First-principles data

With HSE06, we obtain for the Mg-H pair (Mg(B)–Hᵢ) in h-BN (defect charge +1, spin quantum number S = 1/2, quasi-C1 symmetry, lattice fixed at experiment) a sum of B atomic spin populations of 0.02 electrons, a sum of H atomic spin populations of 0.01 electrons, a sum of Mg atomic spin populations of 0.00 electrons and a sum of N atomic spin populations of 0.97 electrons.